Simulation summary

According to optB88-vdW, Cs4Tl4Te4SeS (P-1) (remark: doubtful: it includes the strain energy of another functional's geometry) has a mixing enthalpy with respect to C2/m Cs2Tl2Te2S and C2/m Cs2Tl2Te2Se of 0.714 meV per atom.